At the r2SCAN meta-GGA level, the (0001) surface of rhombohedral ZnAl intermetallic (space group R-3m) (slab: large) shows a r2SCAN-calculated chlorine adsorption energy ΔE_Cl of -1.00 eV.
At the r2SCAN meta-GGA level, monoclinic Ni₂GeSi (space group P2₁/m) (remark: −1.04 eV on another face) shows a r2SCAN-calculated chlorine adsorption energy ΔE_Cl of -1.55 eV.
At the r2SCAN meta-GGA level, the (0001) surface of hexagonal titanium lead nitride (Ti₂PbN) (space group P6₃/mmc) shows a r2SCAN-calculated chlorine adsorption energy ΔE_Cl of -3.50 eV.